Computed values

compound, system, functional, remark, net Bader charge of the selenium atom under attack [e], QTAIM charge of the leaving Se atom [e], atoms-in-molecules (AIM) net charge of the molecule's chlorine [e], atoms-in-molecules (AIM) net charge of the transferred hydrogen [e]
As₂Se₃ in the amorphous state, "reaction Se-Se + HCl → Se-Cl + H-Se of one molecule with one Se-Se bond, at one 2.33 Å bond picked as typical, with the attacked Se bonded to 1 Se and 1 As, and the leaving Se to 1 Se and 1 As at an angle of 108° to the bond, in the product", r²SCAN+rVV10, a learned potential made the glass, 0.09, -0.09, -0.40, -0.03